Calculated properties

CaAcGaO4 in I4mm (on the lattice of SrAcGaO4) was studied in HSE06, where its calculated smallest direct gap equals 4.941 eV. Ag$_{3}$AsO$_{4}$ (silver arsenate) in P$\bar{4}$3n, No. 218 (+3% biaxial strain in (001), no Poisson relaxation) was studied in SCAN, where its density of states within about 0.4 eV of the Fermi level equals 0.233 states/eV per atom. Within MACE-MPA-0 (machine-learned potential), In$_{2}$Ir in C2/m, No. 12 (+3% equibiaxial strain in (001)) is found to have a lowest optical phonon at the zone centre (negative if imaginary) of 70.88 cm⁻¹. Within BLYP, Sn3Si5 in R3m is found to have a density of states within about 0.2 eV of the Fermi level of 0.035 states/eV per atom. CsCl-type rhodium aluminide (under uniaxial strain of +2% in the [110] direction, other dimensions fixed) was studied in HSE06, where its density of states within about 0.2 eV of the Fermi level equals 0.181 states/eV per atom, its mean Fermi velocity equals 7.743 10⁵ m/s, its energy relative to the unstrained cell equals 5.852 meV/atom and its uniaxial stress, positive in tension equals 7.091 GPa. Within r²SCAN+SOC, TiZnCu$_{2}$S$_{2}$Se$_{2}$ in Fmm2, No. 42 is found to have a hole mass (harmonic mean over directions) of 0.963 m_e. AgCd2GaSe3S in Cm was studied in r2SCAN, where its volume equals 26 Å³/atom. SnHfCa$_{2}$O$_{6}$ in C2/m, No. 12 (using the Sr$_{2}$HfSnO$_{6}$ cell parameters) was studied in HSE06+BSE, where its refractive index at 589 nm with excitons equals 2.100. kesterite SnCu$_{2}$MgSe$_{4}$ ([110]–[001] shear strain: +4.5%) was studied in PBEsol, where its lowest optical phonon at the zone centre (negative if imaginary) equals 55.72 cm⁻¹. Ni$_{2}$SrAs$_{2}$ in I4/mmm, No. 139 (+3% equibiaxial strain in (100)) was studied in HSE06, where its lowest optical phonon at the zone centre (negative if imaginary) equals -50.77 cm⁻¹. Si$_{3}$Ge$_{2}$Sn in I$\bar{4}$m2, No. 119 (uniaxial strain ∥ [001]: +1.2%) was studied in GFN1-xTB (tight binding), where its energy relative to the unstrained cell equals 0.770 meV/atom and its uniaxial stress, positive in tension equals 0.873 GPa. CuW in P4/mmm, No. 123 was studied in PBEsol, where its resistivity from phonons at 300 K (in the basal plane) equals 10.05 μΩ cm, its resistivity from phonons at 300 K (along c) equals 23.05 μΩ cm, its electron-phonon coupling constant λ equals 0.590 and its electrons' mean free path at 300 K equals 5.703 nm.